First-principles data

Formula, Case, Method, Remark, Result
isolated neutral Ar–Cs diatomic system, "lowest state found, head-on (180° c.m. scattering), c.m. energies", scalar-relativistic MP2, not checked against measurements, minimum internuclear distance at a collision energy of 1000 eV 0.602 angstrom; minimum internuclear distance at a collision energy of 3000 eV 0.4082 angstrom
an isolated pair of neutral C and Ar atoms, "lowest electronic state found, head-on collision, by centre-of-mass energy", scalar-relativistic r²SCAN, not checked against measurements, minimum internuclear distance at a collision energy of 1000 eV 0.3133 angstrom; minimum internuclear distance at a collision energy of 3000 eV 0.1838 angstrom
isolated neutral Na–Lu diatomic system, "lowest state found, head-on (180° c.m. scattering), c.m. energies", scalar-relativistic MP2, not checked against measurements, minimum internuclear distance at a collision energy of 1000 eV 0.519 angstrom; minimum internuclear distance at a collision energy of 3000 eV 0.357 angstrom
isolated neutral H–Bi diatomic system, "lowest state found, head-on (180° c.m. scattering), c.m. energies", scalar-relativistic Hartree-Fock, "not checked against measurements; lacks spin-orbit coupling, which matters here", minimum internuclear distance at a collision energy of 1 eV 1.347 angstrom; minimum internuclear distance at a collision energy of 3 eV 1.241 angstrom; minimum internuclear distance at a collision energy of 10 eV 1.050 angstrom; minimum internuclear distance at a collision energy of 30 eV 0.826 angstrom; minimum internuclear distance at a collision energy of 100 eV 0.577 angstrom
an isolated pair of neutral As and Br atoms, "lowest electronic state found, head-on collision, by centre-of-mass energy", scalar-relativistic CCSD(T), not checked against measurements, minimum internuclear distance at a collision energy of 1000 eV 0.608 angstrom
isolated neutral F–Zn diatomic system, "lowest state found, head-on (180° c.m. scattering), c.m. energies", scalar-relativistic CCSD(T), not checked against measurements, minimum internuclear distance at a collision energy of 1000 eV 0.4032 angstrom; minimum internuclear distance at a collision energy of 3000 eV 0.2608 angstrom
isolated neutral S–Cs diatomic system, "lowest state found, head-on (180° c.m. scattering), c.m. energies", scalar-relativistic r²SCAN, not checked against measurements, minimum internuclear distance at a collision energy of 1 eV 2.014 angstrom; minimum internuclear distance at a collision energy of 3 eV 1.904 angstrom; minimum internuclear distance at a collision energy of 10 eV 1.693 angstrom; minimum internuclear distance at a collision energy of 30 eV 1.441 angstrom; minimum internuclear distance at a collision energy of 100 eV 1.141 angstrom; minimum internuclear distance at a collision energy of 300 eV 0.846 angstrom
isolated neutral O–Fe diatomic system, "lowest state found, head-on (180° c.m. scattering), c.m. energies", scalar-relativistic PBE0, not checked against measurements, minimum internuclear distance at a collision energy of 1000 eV 0.3755 angstrom; minimum internuclear distance at a collision energy of 3000 eV 0.2335 angstrom
an isolated pair of neutral F and Sc atoms, "lowest electronic state found, head-on collision, by centre-of-mass energy", scalar-relativistic PBE0, not checked against measurements, minimum internuclear distance at a collision energy of 1000 eV 0.376 angstrom; minimum internuclear distance at a collision energy of 3000 eV 0.2308 angstrom
isolated neutral S–Fe diatomic system, "lowest state found, head-on (180° c.m. scattering), c.m. energies", scalar-relativistic ωB97M-V, not checked against measurements, minimum internuclear distance at a collision energy of 1 eV 1.558 angstrom; minimum internuclear distance at a collision energy of 3 eV 1.497 angstrom; minimum internuclear distance at a collision energy of 10 eV 1.342 angstrom; minimum internuclear distance at a collision energy of 30 eV 1.137 angstrom; minimum internuclear distance at a collision energy of 100 eV 0.885 angstrom; minimum internuclear distance at a collision energy of 300 eV 0.687 angstrom
an isolated pair of neutral Ar and W atoms, "lowest electronic state found, head-on collision, by centre-of-mass energy", scalar-relativistic CCSD(T), "not checked against measurements; lacks spin-orbit coupling, which matters here", minimum internuclear distance at a collision energy of 1 eV 2.306 angstrom; minimum internuclear distance at a collision energy of 3 eV 1.956 angstrom; minimum internuclear distance at a collision energy of 10 eV 1.658 angstrom; minimum internuclear distance at a collision energy of 30 eV 1.385 angstrom; minimum internuclear distance at a collision energy of 100 eV 1.083 angstrom
an isolated pair of neutral Cu and La atoms, "lowest electronic state found, head-on collision, by centre-of-mass energy", scalar-relativistic r²SCAN, not checked against measurements, minimum internuclear distance at a collision energy of 300 eV 0.868 angstrom; minimum internuclear distance at a collision energy of 1000 eV 0.641 angstrom; minimum internuclear distance at a collision energy of 3000 eV 0.459 angstrom
system of two uncharged Xe atoms in free space, "lowest state found, head-on (180° c.m. scattering), c.m. energies", scalar-relativistic r²SCAN, this method missed its lab check on noble gases' repulsion below 80 eV, minimum internuclear distance at a collision energy of 1 eV 3.010 angstrom; minimum internuclear distance at a collision energy of 3 eV 2.640 angstrom; minimum internuclear distance at a collision energy of 10 eV 2.208 angstrom; minimum internuclear distance at a collision energy of 30 eV 1.802 angstrom; minimum internuclear distance at a collision energy of 100 eV 1.377 angstrom; minimum internuclear distance at a collision energy of 300 eV 1.047 angstrom
system of two uncharged Re atoms in free space, "lowest state found, head-on (180° c.m. scattering), c.m. energies", scalar-relativistic MP2, "not checked against measurements; lacks spin-orbit coupling, which matters here; far from CCSD(T), as second order isn't enough", minimum internuclear distance at a collision energy of 1 eV 1.662 angstrom; minimum internuclear distance at a collision energy of 3 eV 1.630 angstrom; minimum internuclear distance at a collision energy of 10 eV 1.546 angstrom; minimum internuclear distance at a collision energy of 30 eV 1.407 angstrom
isolated neutral Ti–Nb diatomic system, "lowest state found, head-on (180° c.m. scattering), c.m. energies", scalar-relativistic MP2, not checked against measurements, minimum internuclear distance at a collision energy of 100 eV 1.011 angstrom; minimum internuclear distance at a collision energy of 1000 eV 0.576 angstrom; minimum internuclear distance at a collision energy of 3000 eV 0.3964 angstrom
isolated neutral Li–Na diatomic system, "lowest state found, head-on (180° c.m. scattering), c.m. energies", scalar-relativistic CCSD(T), not checked against measurements, minimum internuclear distance at a collision energy of 1000 eV 0.1811 angstrom; minimum internuclear distance at a collision energy of 3000 eV 0.0927 angstrom
isolated neutral Ti–Bi diatomic system, "lowest state found, head-on (180° c.m. scattering), c.m. energies", scalar-relativistic Hartree-Fock, not checked against measurements, minimum internuclear distance at a collision energy of 300 eV 0.908 angstrom; minimum internuclear distance at a collision energy of 1000 eV 0.656 angstrom; minimum internuclear distance at a collision energy of 3000 eV 0.4665 angstrom
isolated neutral N–Hg diatomic system, "lowest state found, head-on (180° c.m. scattering), c.m. energies", scalar-relativistic CCSD(T), not checked against measurements, minimum internuclear distance at a collision energy of 1 eV 1.960 angstrom; minimum internuclear distance at a collision energy of 3 eV 1.664 angstrom; minimum internuclear distance at a collision energy of 10 eV 1.389 angstrom; minimum internuclear distance at a collision energy of 30 eV 1.157 angstrom; minimum internuclear distance at a collision energy of 100 eV 0.902 angstrom; minimum internuclear distance at a collision energy of 300 eV 0.688 angstrom
isolated neutral Si–Lu diatomic system, "lowest state found, head-on (180° c.m. scattering), c.m. energies", scalar-relativistic ωB97M-V, not checked against measurements, minimum internuclear distance at a collision energy of 1000 eV 0.556 angstrom; minimum internuclear distance at a collision energy of 3000 eV 0.3874 angstrom
isolated neutral O–Hf diatomic system, "lowest state found, head-on (180° c.m. scattering), c.m. energies", scalar-relativistic r²SCAN, "not checked against measurements; lacks spin-orbit coupling, which matters here", minimum internuclear distance at a collision energy of 1 eV 1.300 angstrom; minimum internuclear distance at a collision energy of 3 eV 1.271 angstrom; minimum internuclear distance at a collision energy of 10 eV 1.192 angstrom; minimum internuclear distance at a collision energy of 30 eV 1.057 angstrom; minimum internuclear distance at a collision energy of 100 eV 0.859 angstrom
an isolated pair of neutral Mo and Os atoms, "lowest electronic state found, head-on collision, by centre-of-mass energy", scalar-relativistic MP2, "not checked against measurements; lacks spin-orbit coupling, which matters here; less sure, as one determinant describes the pair poorly; far from CCSD(T), as second order isn't enough", minimum internuclear distance at a collision energy of 1 eV 1.589 angstrom; minimum internuclear distance at a collision energy of 3 eV 1.560 angstrom
isolated neutral P–Ru diatomic system, "lowest state found, head-on (180° c.m. scattering), c.m. energies", scalar-relativistic Hartree-Fock, not checked against measurements, minimum internuclear distance at a collision energy of 1000 eV 0.535 angstrom; minimum internuclear distance at a collision energy of 3000 eV 0.3646 angstrom
isolated neutral Al–Ni diatomic system, "lowest state found, head-on (180° c.m. scattering), c.m. energies", scalar-relativistic MP2, "not checked against measurements; far from CCSD(T), as second order isn't enough", minimum internuclear distance at a collision energy of 1 eV 1.495 angstrom; minimum internuclear distance at a collision energy of 3 eV 1.440 angstrom; minimum internuclear distance at a collision energy of 10 eV 1.290 angstrom
isolated neutral Mn–Hg diatomic system, "lowest state found, head-on (180° c.m. scattering), c.m. energies", scalar-relativistic ωB97M-V, not checked against measurements, minimum internuclear distance at a collision energy of 1 eV 2.351 angstrom; minimum internuclear distance at a collision energy of 3 eV 2.061 angstrom; minimum internuclear distance at a collision energy of 10 eV 1.740 angstrom; minimum internuclear distance at a collision energy of 30 eV 1.449 angstrom; minimum internuclear distance at a collision energy of 100 eV 1.131 angstrom; minimum internuclear distance at a collision energy of 300 eV 0.880 angstrom
an isolated pair of neutral Mn atoms, "lowest electronic state found, head-on collision, by centre-of-mass energy", scalar-relativistic Hartree-Fock, not checked against measurements, minimum internuclear distance at a collision energy of 3 eV 2.119 angstrom; minimum internuclear distance at a collision energy of 10 eV 1.620 angstrom; minimum internuclear distance at a collision energy of 30 eV 1.213 angstrom; minimum internuclear distance at a collision energy of 100 eV 0.908 angstrom; minimum internuclear distance at a collision energy of 300 eV 0.696 angstrom; minimum internuclear distance at a collision energy of 1000 eV 0.511 angstrom
isolated neutral Mo–Ag diatomic system, "lowest state found, head-on (180° c.m. scattering), c.m. energies", scalar-relativistic MP2, "not checked against measurements; less sure, as one determinant describes the pair poorly", minimum internuclear distance at a collision energy of 3 eV 1.924 angstrom; minimum internuclear distance at a collision energy of 10 eV 1.692 angstrom; minimum internuclear distance at a collision energy of 3000 eV 0.4914 angstrom
isolated neutral B–Se diatomic system, "lowest state found, head-on (180° c.m. scattering), c.m. energies", scalar-relativistic CCSD(T), not checked against measurements, minimum internuclear distance at a collision energy of 1 eV 1.333 angstrom; minimum internuclear distance at a collision energy of 3 eV 1.287 angstrom; minimum internuclear distance at a collision energy of 10 eV 1.178 angstrom; minimum internuclear distance at a collision energy of 30 eV 1.008 angstrom; minimum internuclear distance at a collision energy of 100 eV 0.757 angstrom; minimum internuclear distance at a collision energy of 300 eV 0.540 angstrom
an isolated pair of neutral Se and In atoms, "lowest electronic state found, head-on collision, by centre-of-mass energy", scalar-relativistic PBE0, not checked against measurements, minimum internuclear distance at a collision energy of 1000 eV 0.658 angstrom; minimum internuclear distance at a collision energy of 3000 eV 0.4678 angstrom
isolated neutral Cl–Te diatomic system, "lowest state found, head-on (180° c.m. scattering), c.m. energies", scalar-relativistic Hartree-Fock, not checked against measurements, minimum internuclear distance at a collision energy of 1000 eV 0.591 angstrom; minimum internuclear distance at a collision energy of 3000 eV 0.397 angstrom
an isolated pair of neutral He and Ar atoms, "lowest electronic state found, head-on collision, by centre-of-mass energy", scalar-relativistic MP2, the same calculation in r2SCAN missed its lab check on noble gases' repulsion below 80 eV, minimum internuclear distance at a collision energy of 1000 eV 0.1906 angstrom; minimum internuclear distance at a collision energy of 3000 eV 0.0963 angstrom
isolated neutral B–Ti diatomic system, "lowest state found, head-on (180° c.m. scattering), c.m. energies", scalar-relativistic LDA, not checked against measurements, minimum internuclear distance at a collision energy of 1000 eV 0.3058 angstrom; minimum internuclear distance at a collision energy of 3000 eV 0.1822 angstrom
isolated neutral C–Cd diatomic system, "lowest state found, head-on (180° c.m. scattering), c.m. energies", scalar-relativistic LDA, not checked against measurements, minimum internuclear distance at a collision energy of 1 eV 1.585 angstrom; minimum internuclear distance at a collision energy of 3 eV 1.486 angstrom; minimum internuclear distance at a collision energy of 10 eV 1.300 angstrom; minimum internuclear distance at a collision energy of 30 eV 1.078 angstrom; minimum internuclear distance at a collision energy of 100 eV 0.826 angstrom; minimum internuclear distance at a collision energy of 300 eV 0.623 angstrom